According to r2SCAN, a F dopant on an O site (F_O) in polar orthorhombic HfO2 (space group Pca21, No. 29) (lowest formation energy configuration for each q) (remark: not checked against measurements) has a lowest principal elastic dipole moment at charge -1 and EF = Ev (positive sign: defect expands the lattice) of -1.3 eV, an intermediate principal double-force moment of the defect (elastic dipole, positive = expansive), charge -1, Fermi level at the top of the valence band of 4.5 eV and an elastic dipole tensor, max. principal value (q = -1, EF at VBM, > 0 for expansion) of 15.5 eV.

According to r2SCAN, oxygen vacancy near the a-Al2O3/a-InGaZnO4 interface (d = 5.1 Å from interface 1 into a-Al2O3, local coordination 4 × Al) (remark: one site in one model; one charge is only metastable; the same calculation in HSE06 missed its lab check) has a (+1/0) charge transition level above the VBM of amorphous InGaZnO4 of 2.50 eV.

At the transition-state theory on HSE06-D3(BJ)//r2SCAN+rVV10 level, the reaction Si-H* + HfCl4 → Si-Cl* + HfHCl3 on β-Si3N4(0001) slab with coverages of 6.0 nm⁻² for Si-H and 6.0 nm⁻² for NH (in-plane cell area 1.50 nm², pressure of the gas 10 Pa) (remark: r2SCAN+rVV10 missed its lab check on sticking probabilities) shows a log10 of the net rate per site in s⁻¹ at 150 °C, for this reaction in the absence of competing ones of -9.8, a log10 of the net rate per site in s⁻¹ at 250 °C, for this reaction in the absence of competing ones of -8.2, a log10 of the net rate per site in s⁻¹ at 350 °C, for this reaction in the absence of competing ones of -7.0 and a log10 of the net rate per site in s⁻¹ at 450 °C, for this reaction in the absence of competing ones of -6.2.

At the r2SCAN level, a Zn atom (bonded to 4 O; 3.97 Å from the defect) at an O vacancy holding one H (charge +1; as H on metal; the missing O was bonded to 1 In and 2 Zn; nearest metals Zn at 1.5 Å, Zn at 1.6 Å, In at 2.5 Å, Ga at 2.9 Å and Zn at 3.4 Å) in a-InGaZnO4 at a low density of 5.53 g/cm³ (remark: such values missed their lab check; a learned potential made the glass) shows a C_Q(⁶⁷Zn) of 19.5 MHz and a quadrupolar asymmetry parameter ηQ of 0.85.

At the scalar-relativistic PBE0 level, a two-atom system of uncharged V and Ni in free space (lowest electronic state found, relative to the separated-atom limit) (remark: not checked against measurements) shows an interatomic potential energy U(r) at r = 1.1 Å of 35.40 eV, an interatomic potential energy U(r) at r = 1.2 Å of 20.10 eV, an interatomic potential energy U(r) at r = 1.3 Å of 11.19 eV, an interatomic potential energy U(r) at r = 1.4 Å of 6.101 eV, an interatomic potential energy U(r) at r = 1.5 Å of 3.069 eV and an interatomic potential energy U(r) at r = 1.6 Å of 1.243 eV.

According to r2SCAN on HSE06 geometries, a Cr dopant on a Si site (Cr_Si) in quartz (SiO2) (space group P3221, No. 154) (charge -2, spin 2, about C2 symmetry, nucleus: O with 2 Si at 1.60 to 1.63 Å, 3.47 Å from the atom with the most spin, mean of 2 alike) has an e²qQ/h for ¹⁷O of -5.15 MHz and a spin density integrated over the atom's Voronoi cell of 0.004 electrons.

At the rev-vdW-DF2 level, the reaction CHOH* → HCO* + H* on Mo/N-terminated β-Mo2N(001) (remark: this method missed its lab check; the program warned about an electronic state) shows an activation energy (Ea) relative to the adsorbed reactant state of 0.62 eV.

According to r2SCAN+rVV10, bis(ethylcyclopentadienyl)ruthenium adsorbed on a full inhibitor layer of acetic acid (bound by AcOH + OH* → C2H3O2* + H2O; 3.4 per nm²), less one molecule per cell, on amorphous WO3, OH coverage 4.1 nm⁻² (native WOx model) (1.46 nm² surface unit cell) (remark: its electronic state is in doubt; one patch of a glass that a learned potential made) has a d_min(H_molecule–O_surface) of 2.30 Å, a h(Ru) of the precursor above the uppermost heavy atom of the unperturbed layer of 0.9 Å and a net charge of the adsorbed molecule by Bader charge analysis of 0.22 e.

At the PBE0-D3(BJ)/SMD//B3LYP-D4 level, the H3PO4-promoted aqueous-phase hydrolysis of the Si-O linkage in the Si(OH)3-OSi(OH)3 cluster representing SiO2 (extra explicit waters: 3, etchant: 1 M, mechanism: associative) (remark: this method missed its lab check) shows a Gibbs free energy of the reactant complex relative to the separated reactants at 25 °C of -10.9 kJ/mol, a Gibbs free energy of the first transition state (Si-O bond formation) relative to the separated reactants at 25 °C of 56.4 kJ/mol, a ΔG(INT1, adduct) at 25 °C relative to separated reactants of 50.4 kJ/mol, a TS3 free energy relative to infinitely separated reactants (Si–O scission with 2 H transfers, T = 25 °C) of 88.7 kJ/mol and a Gibbs energy ΔG of the post-reactive complex relative to the reactants at infinite separation (25 °C) of 6.1 kJ/mol.

At the r2SCAN level, Zr_i in amorphous Ru50Ta50 (relaxed from the largest voids, site-averaged) (remark: a learned potential made the glass) shows a QTAIM charge of Zr at the saddle point of the hop with the smallest migration barrier of 1.26 e, a Bader volume of Zr at the saddle point of the lowest-barrier hop of 14.0 Å3, a magnetic moment on Zr at the transition state for the lowest-energy-barrier hop of 0.0 μB and a nearest-neighbour distance of Zr at the saddle point of the lowest-barrier hop of 2.55 Å.

At the r2SCAN+rVV10 level, the reaction Ru(chd)(CO)3 → C9H7O3Ru* + H* (by C-H scission; Ru(chd)(CO)3 = tricarbonyl(1,3-cyclohexadiene)ruthenium) on bare Ru(0001) (1.01 nm² cell) (remark: not checked against measurements) shows a reaction energy with the products still adsorbed, referenced to the separated reactants of -3.67 eV.

At the r2SCAN+rVV10 level, imidazole adsorbed on amorphous Al2O3 with 7.2 OH per nm² (undissociated, 0.90 molecules/nm²) (remark: one small patch, and a learned potential made the glass; the surface is metastable, as it has a lower form) shows a closest bonding distance of adsorbate N to surface Al of 2.00 Å and a maximum adsorption-induced C–N bond length change of -0.014 Å.

At the r2SCAN level, Mn replacing Mo at the peak of the γ-surface path for a 1/2[1-11] displacement on (110) in Mo (space group Im-3m, No. 229) (remark: not checked against measurements) shows a segregation energy at the site closest to the fault plane (negative = bound) of -0.391 eV and a Δγ per 1% of sites (dilute random solution estimate) of -16.9 mJ/m².

At the r2SCAN level, a freestanding 0.78-nm-thick (111)-oriented thin film of RuAl (space group Pm-3m, No. 221) (thickness 9 atomic layers, two Al-terminated surfaces, plus an ordered top-side O adlayer, areal density 6.5 at./nm², T = 300 K, I ∥ [10-1]) (remark: not checked against measurements) shows a ballistic conductance per unit width G/W of 4.46 G₀/nm, a conductance per unit cross-section in the ballistic limit of 0.446 ×10¹⁵ S/m², a ratio of ballistic conductance per cross-sectional area to that of the bulk of 0.328, a conductivity ratio σ/σ_bulk assuming equal, constant relaxation times of 0.135 and a ballistic conductance normalized to the clean-film value in the same crystallographic direction of 0.900.

At the ωB97M-V//r2SCAN+rVV10 level, the reaction O-H* + O-GaMe2* → (O)2GaMe* + CH4 (later ligand exchange; following O-H* + GaMe3 → O-GaMe2* + CH4; the grafted Ga is bonded to one O and one OH of the surface) on hydroxylated bixbyite In2O3(111) with 3.4 bridging OH/nm² (surface cell area 1.78 nm²) (remark: r2SCAN+rVV10 missed its lab check on barriers; a lower path may exist; may be largely strain) shows an activation energy of 1.75 eV and a barrier for the back reaction of the adsorbed products of 0.73 eV.

At the HSE06 on r2SCAN+rVV10 geometries level, a 4-layer stack of H-MoTe2 in AbA BcB CbC AcA stacking (sites lettered from the bottom, anions in capitals) (remark: not checked against measurements) shows a theoretical VBM–CBM gap of 1.3 eV.

According to HSE06 on r2SCAN+rVV10 geometries, (Ca, Ta) co-doped layered hexagonal GaN with 8.33% Ca and 4.17% Ta on the cation sites, layers held flat (fully relaxed, single Ga42Ca4Ta2N48 SQS) (remark: not checked against measurements) has a valence band top measured from that of the wurtzite phase, using anion alignment of 0.30 eV and a conduction band minimum relative to that of the wurtzite phase, anion-aligned of 0.00 eV.

According to PBEsol on r2SCAN geometries, Mg_i in amorphous LaAlO3 (charge: +2, configurational average over supercells) (remark: not checked against measurements; a learned potential made the glass; a lower path may be missing) has a barrier to diffuse 10 Å from its lowest-energy site of 2.67 eV.

At the HSE06 on r2SCAN geometries level, a Ga atom (neighbours O at 1.83, 1.84 and 1.91 Å; H at 1.73 Å; nearest metal Zn at 2.76 Å; 1.73 Å from the defect) at an O vacancy holding one H (charge 0; as H on metal; the missing O was bonded to 2 Ga and 1 Zn; nearest metals Ga at 1.8 Å, Ga at 2.0 Å, Zn at 2.4 Å, Ga at 3.6 Å and Ga at 3.7 Å) in amorphous Ga-Zn-O with Ga:Zn = 1:1 (remark: a learned potential made the glass; this form is never the stable one in HSE06) shows a site-projected s spin magnetisation (PAW sphere) of 0.009 electrons, an α minus β p-electron population in the atom's PAW sphere of 0.021 electrons and a d-orbital spin population in the atom's PAW sphere of 0.017 electrons.

According to ωB97M-V//ωB97X-D3(BJ), the gas-phase ion-pair formation e⁻ + Zr(OMe)4(CO) → Zr(OMe)4⁻ + CO⁺ + e⁻ (remark: not checked against measurements) has a 0 K thermochemical limit for the reaction of 14.84 eV.

According to LDA, wurtzite GaN with 8.33% Gd on the cation sublattice ((0001) growth plane, +2% biaxial strain, disorder represented by a single quasi-random Ga44Gd4N48 supercell) (remark: not checked against measurements) has a lattice parameter a of 3.273 Å and a cell length c of 5.114 Å.

At the ωB97M-V//ωB97X-D3(BJ) level, the dissociative (e, 2e) ionization of an isolated (MgBr2)2 cluster into MgBr2⁺ and MgBr2 (remark: not checked against measurements) shows a 0 K thermochemical limit for the reaction of 11.99 eV.

At the r2SCAN level, the Ga-H pair (Ga_Hf–H_i) in HfZrO4 (space group Pc, No. 7) (-2 charge state, polar o-phase, Hf and Zr ordered on alternate (001) planes) (remark: such values missed their lab check) shows a ΔEB(O 1s) w.r.t. perfect bulk (initial-state approx., 1 atom, 3.1 Å from defect center) of -0.25 eV, an O 1s EB(defective) − EB(pristine), initial state only, single atom, 3rd highest value of 3 kinds of site at 3.3 Å from the defect centre of -0.47 eV, an oxygen 1s initial-state chemical shift in binding energy, referenced to the perfect lattice, for the atom with the 2nd highest value among 3 distinct kinds lying 3.3 Å from the centre of the defect of -0.38 eV, an initial-state O 1s core-level binding-energy shift relative to the perfect crystal (single atom 3.3 Å from the defect center, highest value among 3 inequivalent sites at that distance) of -0.06 eV, a ΔEB(O 1s) w.r.t. perfect bulk (initial-state approx., 1 atom, 3.4 Å from defect center) of -0.50 eV and a ΔEB(O 1s) w.r.t. perfect bulk (initial-state approx., 1 atom, 3.5 Å from defect center) of -0.82 eV.

According to scalar-relativistic MP2, a two-atom system of uncharged Ga and Zr in free space (lowest electronic state found, relative to the separated-atom limit) (remark: not checked against measurements) has an interatomic potential energy U(r) at r = 2 Å of 1.109 eV, an interatomic potential energy U(r) at r = 2.2 Å of -0.754 eV and an interatomic potential energy U(r) at r = 2.4 Å of -1.429 eV.

According to TASK, a regular O atom (as a self-trapping site) near the interface of amorphous HfO2 on amorphous In3GaZn2O8 (d = 6.2 Å from interface 2 into a-HfO2, local coordination 2 × Hf) (remark: one site in one model; the same calculation in HSE06 missed its lab check) has an effective correlation energy U (negative for negative-U behavior), charge state +1 of -0.11 eV.

According to B3LYP-D4/C-PCM, the reaction intermediate for cleavage of the W–O bond in WO2(OH)-OWO2OH (WO3 cluster model) by HF in aqueous solution (3 further explicit waters, etchant at 1 mol/L, a path on which the metal first binds the new group; at this point: with the bond whole and a new group other than water on the metal) has a distance between the central W and the leaving O of 1.956 Å, a new-bond length d(W–F) of 1.925 Å and a new bond–leaving group bond angle of 154 deg.

At the r2SCAN+rVV10 + spin-orbit coupling level, free-standing 1T-ZrS2 monolayer with H at the S site (remark: a shallow level, mostly set by the cell's size; depends on the cell's size; such values missed their lab check) shows a (+/0) thermodynamic transition level above the valence band edge of 1.29 eV, a (+/0) thermodynamic transition level below the conduction band edge of 0.20 eV and a CTL (+1/0) w.r.t. vacuum of -5.46 eV.

According to HSE06//r2SCAN+rVV10, the reaction H(surface) + 1/2 F2(g) → F(surface) + 1/2 H2(g) on Si(110) with top-site H termination (one H per top Si atom) and 0.8 F per nm² substituted for H (surface unit cell of 1.25 nm²) (remark: r2SCAN+rVV10 missed its lab check on metals) has a mean ΔE_rxn from zero up to this coverage of -3.73 eV.

According to CCSD(T)//ωB97X-D3(BJ), the gas-phase dissociative ionization e⁻ + MoCl3I → MoCl2I + Cl⁺ + 2 e⁻ (remark: not checked against measurements; some of this molecule's thresholds have a large triples correction) has a 0 K thermochemical limit for the reaction of 16.30 eV.

At the PBE0-D3(BJ)//ωB97X-D3(BJ) level, the gas-phase ion-pair formation e⁻ + VMe → V⁺ + CH3⁻ + e⁻ (remark: not checked against measurements) shows a 0 K thermochemical limit for the reaction of 9.07 eV.

According to a collision-limit estimate on r2SCAN-D4//PBE0-D3(BJ), the gas-phase reaction ZrCp2(OiPr)2 → ZrCp2(OiPr) + OiPr (remark: not checked against measurements) has an upper-bound log10 k(p→∞) at 200 °C, with k in s⁻¹ of -21.6, an upper-bound log10 k(p→∞) at 300 °C, with k in s⁻¹ of -14.2 and an upper-bound log10 k(p→∞) at 400 °C, with k in s⁻¹ of -9.0.

At the ωB97M-V/SMD//B3LYP-D4 with no outer waters level, the aqueous conversion of [Cu(C4H3O6)(H2O)3]⁻ (square pyramidal, doublet, ligand bound by 1 alcohol O and 1 carboxyl O, protonated at alcohol O) to [Cu(C4H4O6)(OH)(H2O)]⁻ (square pyramidal, doublet, ligand bound by 1 alcohol OH and 2 carboxyl O, protonated at alcohol O and coordinated alcohol O) (balanced by liquid water; ligand, in any protonation state: L-tartrate) (remark: not checked against measurements) shows a standard Gibbs energy change at 25 °C of -3.3 kJ/mol.